At the r2SCAN+rVV10 level, a surface W atom (bonded to 2 O and 10 W, and to Cl of the adsorbate; 1.1 Å below the adsorbate-free surface's top heavy atom) beside reacted MoO2Cl2 (split into ClMoO2 (on W) and Cl (on W)) on (110) surface of tungsten with a 2×1 superstructure of oxygen in threefold hollows at half-monolayer coverage (areal coverage of 0.88 per square nanometer) (remark: other products may be lower) shows a minimum W–O bond length of 2.05 Å, a length of the longest tungsten–oxygen bond of 2.10 Å, a minimum bond distance r_min(W–W) of 2.70 Å, a longest W–W bond of 3.23 Å and a substrate–adsorbate bond distance d(W–Cl) of 2.57 Å.
According to r2SCAN+rVV10, a w-AlN(0001) capacitor (Ni(001) electrodes, shorted, V = 0) (8 cation layers thick, fcc Ni strained to match the film, abrupt interfaces, single domain) (remark: this method missed its lab check; the electrode is strained by up to 5.8%; includes any change in the interface's bonding) has an n-type SBH difference between polarization states (away from minus toward the electrode) of -0.11 eV and an effective interfacial screening length of -0.004 Å.
At the PBE0-D3(BJ)//ωB97X-D3(BJ) level, the product complex of the gas-phase abstraction SiH(N(CH3)2)3 + F → Si(N(CH3)2)3 + HF (doublet) (remark: not checked against measurements) shows an enthalpy at 298 K with respect to the infinitely separated reactants of -216.2 kJ/mol.
At the G0W0@ωB97X-D3(BJ)//ωB97X-D3(BJ) level, gaseous GeMe3(NCO) (name: (isocyanato)trimethylgermane) (remark: not checked against measurements) shows a binding energy of occupied level 10, counted from the highest, with levels of like energy grouped of 22.5 eV, a binding energy of occupied level 11, counted from the highest, with levels of like energy grouped of 23.5 eV, a binding energy of occupied level 12, counted from the highest, with levels of like energy grouped of 28.3 eV and a binding energy of occupied level 13, counted from the highest, with levels of like energy grouped of 33.1 eV.
At the DFT-PBEsol level, the band of the Al-O stretch of OH bonded to two Al (3 modes per cell) at the reacting site after the step O-SiMe3* + Al2Me6 → O-Al2Me5* + SiMe4 (earlier: SiMe3(NMe2) binds at O-H and loses NMe2 as HNMe2) on hydroxyl-covered (0001) face of alpha-Al2O3 with 15.3 bridged OH groups/nm² (1.4 nm² per periodic cell) (remark: not checked against measurements; the product may have lower forms; less sure, as it couples to atoms that were held) shows an I_IR per cell (E ⊥ surface) of 50 km/mol.
According to r2SCAN ΔSCF on r2SCAN+rVV10 geometries, a surface N atom (bonded to 3 H and Ga; donating an H bond to N, donating an H bond to O; 0.1 Å above the adsorbate-free surface's top heavy atom) beside reacted acetic acid (split into C2H3O2 (with no bond to the surface) and H (on N)) on GaN(10-10) fully covered with Ga-NH2 and N-H groups (one NH2 per top Ga, one H per top N) (areal coverage of 1.01 per square nanometer) (remark: its lab check passed, but had no case like this; other products may be lower) has a binding energy E_b of the nitrogen 1s level with respect to the vacuum level of the surface without adsorbates (calibrated to one measured line) of 403.87 eV, a binding energy offset of the nitrogen 1s photoemission peak from the substrate's own peak of 2.80 eV, a ΔBE_initial(N 1s) vs. substrate peak of 1.14 eV and a ΔBE_final(N 1s) vs. substrate peak of 1.66 eV.
According to DD-r2SCAN, a zirconium interstitial in monoclinic ZrO2 [P21/c] (spin-polarized, total moment 0 μB at charge state +2 and 1 μB at charge state +1) has a (+2/+1) level relative to the valence band maximum of 4.38 eV and a (+2/+1) level's depth below the conduction band minimum of 1.63 eV.
According to r2SCAN on HSE06 geometries, a carbon substitutional on oxygen complexed with a carbon substitutional on oxygen in o-HfO2 [Pca21] (charge -1, spin 1/2, on the O site with 4 Hf at a mean 2.18 Å and the O site with 4 Hf at a mean 2.18 Å, about C1 symmetry, nucleus: C with 1 C at 1.48 Å and 4 Hf at 2.18 to 2.52 Å, part of the defect and with the most spin) (remark: the electron may be partly the host's own) has a local spin population from Voronoi analysis of 0.406 electrons.
At the DD-PBE0 on HSE06 geometries level, a monovacancy complexed with substitutional arsenic in Ge (at the measured lattice, charge -2, spin 1/2, about Cs symmetry, nucleus: Ge with 4 Ge at 2.45 to 2.46 Å, 4.31 Å from the atom with the most spin, mean of 2 alike) (remark: probably depends on the cell's size; sensitive to the k-mesh; the isotropic part lacks core polarization) shows an isotropic ⁷³Ge hyperfine constant of -3.87 MHz and a b(⁷³Ge) (hyperfine tensor with A∥ = a + 2b) of -0.99 MHz.
According to DFT (r2SCAN), a Zn atom (bonded to 4 O; to 5 O without the defect; 2.26 Å from the defect) at an O vacancy (charge 0; the missing O was bonded to 2 Ga and 1 Zn; nearest metals Ga at 1.5 Å, Ga at 1.6 Å, Zn at 2.3 Å, Zn at 3.3 Å and Ga at 3.6 Å) in gallium zinc oxide (amorphous, 1 Ga per 1 Zn) (remark: not checked against measurements; a learned potential made the glass; with the core hole its sign may differ) has an initial-state Zn 1s core-level binding energy shift relative to the Zn average in the defect-free film of 0.72 eV and an initial-state Zn 1s core-level binding energy shift relative to the same atom in the defect-free structure of 0.71 eV.
At the TASK level, C interstitial (C_i) near the interface, nitrided SiO2 on 4H-SiC polar faces (5.9 Å into the 4H-SiC from interface 1, the Si face, (0001), of 4H-SiC against nitrided SiO2, bonded to 1 C + 2 Si at charge +2, bonded to 1 C + 3 Si at charge -2) (remark: one site in one model; its rebonding leaves an atom further out short of a bond; the same calculation in HSE06 missed its lab check) shows a U_eff = E(q+1) + E(q−1) − 2E(q) at q = 0 of 0.81 eV and a U_eff = E(q+1) + E(q−1) − 2E(q) at q = -1 of 0.03 eV.
According to HSE06 on r2SCAN geometries, GaAlAs2 (P-4m2) with Si on 3.12% of the As sites (6.8×10²⁰ cm⁻³) (ordered alloy, periodic array of neutral dopants, at the undoped r2SCAN lattice, no spin-orbit coupling) (remark: not checked against measurements) has a relative band velocity at E_F (doped/undoped, with the dopant-array band-folding correction) of 0.97, a spectral weight retained by the unfolded band at E_F of 88 %, a Si-projected weight of the band at E_F of 6.4 % and a projected weight of the undoped band on the atom to be replaced, at the Fermi surface of 2.4 %.
According to DFT (LDA), a bilayer of GaSe-type GaInS2 (S-In-Ga-S from the bottom) on ZrS2 in AbC AbbA stacking (sites lettered from the bottom, anions in capitals, strained to a common lattice) (remark: not checked against measurements) has an interlayer separation measured between the facing planes of atoms of 2.784 Å, an out-of-plane potential difference (top minus bottom, in vacuum) of 433.2 mV, a wavenumber of the rigid-layer shear mode of 19.5 1/cm and an interlayer breathing frequency ω_LB in the rigid-layer model of 36.6 1/cm.
According to DFT-PBEsol, Re_6 cluster adsorbed on Rh(111) (before reaction with the surface) (remark: the same calculation in r2SCAN+rVV10 missed its lab check) has an E(heaped or upright) − E(flat-lying) of 0.72 eV.
At the r2SCAN on r2SCAN+rVV10 geometries level, MoSe2 (2H polytype, P63/mmc) containing 6.7×10²⁰ F atoms per cm³ on 2.08% of its Se lattice sites (bulk layered material, dopants in the neutral charge state, periodically repeated, pristine-host r2SCAN+rVV10 cell, Cs (m) point symmetry at the dopant site, without SOC) (remark: not checked against measurements; another form is close in energy, and other methods may prefer it; other states lie between the host-like edges) shows a computed change in the gap between the host-like VBM and CBM on doping of 0.006 eV.
At the harmonic transition-state theory on rev-vdW-DF2 level, the Ru(acac)3* + H* → Ru(acac)2* + Hacac* step on ruthenium (10-15) (Hacac: acetylacetone (enol), acac: acetylacetonate) (remark: this method missed its lab check on barriers; the path may rise further; the barrier may be far too high, as the path may not begin at the reactant's lowest pose; only an estimate, as no saddle converged) shows a log10 of the forward rate constant in s⁻¹ at 200 °C, per site at unit coverages of 6.9, a log10 of the forward rate constant in s⁻¹ at 300 °C, per site at unit coverages of 7.8, a log10 of the forward rate constant in s⁻¹ at 400 °C, per site at unit coverages of 8.5 and a log10 k_b (s⁻¹ per site, unit coverages) at 300 °C of -1.1.